r2SCAN run on AcSi2P2N7 (space group Pmn21) finished: G = 91 GPa, modulus of elasticity = 210 GPa
r2SCAN run on InBr (space group Fm-3m) finished: G = 5 GPa, modulus of elasticity = 14 GPa
r2SCAN run on LuN (space group Fm-3m) finished: G = 155 GPa, modulus of elasticity = 364 GPa
r2SCAN run on Heusler Cu2ZrAl finished: G = 55 GPa, modulus of elasticity = 147 GPa
r2SCAN run on FeO2 (space group P42/mnm) finished: G = 70 GPa, modulus of elasticity = 181 GPa
r2SCAN run on HfNF (space group P21/c) finished: G = 61 GPa, modulus of elasticity = 162 GPa
r2SCAN run on DyCoSi3 (space group P-6m2) finished: G = 105 GPa, modulus of elasticity = 251 GPa
r2SCAN run on ZrAlSi (space group I41/amd) finished: G = 77 GPa, modulus of elasticity = 189 GPa
r2SCAN run on Ni2Ga2Ge (space group P-3m1) finished: G = 60 GPa, modulus of elasticity = 157 GPa
r2SCAN run on LaScO3 (space group Imma) finished: G = 82 GPa, modulus of elasticity = 212 GPa
r2SCAN run on La3CuGaS7 (space group P63) finished: G = 29 GPa, modulus of elasticity = 75 GPa
r2SCAN run on Na2PtO2 (space group Immm) finished: G = 31 GPa, modulus of elasticity = 83 GPa
r2SCAN run on BeCo2O4 (space group P63mc) finished: G = 148 GPa, modulus of elasticity = 371 GPa
r2SCAN run on SnF2 (space group Fm-3m) finished: G = 22 GPa, modulus of elasticity = 61 GPa; vs measured: SnF2 (monoclinic, C2/c): shear modulus = 12.06 GPa (single crystal, 293 K, Hill average of single-crystal constants, ultrasonic pulse)
r2SCAN run on Sc2ZrTiN4 (space group I4/mmm) finished: G = 181 GPa, modulus of elasticity = 436 GPa
r2SCAN run on MgO (space group P63/mmc) finished: G = 123 GPa, modulus of elasticity = 296 GPa; vs measured: MgO (Fm-3m): shear modulus = 131 GPa, Young's modulus = 305 GPa (ceramic)
r2SCAN run on Sr2Pd6Sb (space group C2/m) finished: G = 28 GPa, modulus of elasticity = 77 GPa
r2SCAN run on PaRu3Be (space group Pm-3m), spin-paired calculation finished: G = 103 GPa, modulus of elasticity = 266 GPa